Computed values

Ag3BiTe3 [R-3] by r²SCAN and r²SCAN+rVV10 => ω_LO,max 140 cm-1
ZnInGaTe3S [P1] by r²SCAN and r²SCAN+rVV10 (remark: signs depend on the cell's orientation) => electro-optic coefficient r32 -0.75 pm/V, electro-optic coefficient r62 0.68 pm/V, electro-optic coefficient r43 -0.63 pm/V, electro-optic coefficient r11 -0.40 pm/V, electro-optic coefficient r51 0.36 pm/V, electro-optic coefficient r31 -0.35 pm/V